First-principles data

gaseous BF, name: boron monofluoride by binary-encounter-Bethe (BEB) theory on Hartree-Fock orbitals with an ωB97M-V threshold (remark: not checked against measurements) -> total electron-impact ionization cross section at 100 eV 2.69 Å², total electron-impact ionization cross section at 200 eV 2.28 Å², total electron-impact ionization cross section at 500 eV 1.43 Å², total electron-impact ionization cross section at 1000 eV 0.896 Å²
otherwise uncovered silicon (001) surface with 2×1 periodicity, reaction AsH2* → AsH* + H* (decomposition of an adsorbed fragment; the group's H moves to a surface Si atom that is two bonds from its site, and its As atom bonds to a surface Si atom that is two bonds from its site) at the two atoms of one dimer (Si-AsH2 and Si-H), slab model with a 2.36 nm² lateral cell by rev-vdW-DF2//r2SCAN+rVV10 (remark: r2SCAN+rVV10 missed its lab check on barriers; a bare dimer is flat rather than buckled in some state; a spin crossing wasn't calculated) -> forward activation energy 0.89 eV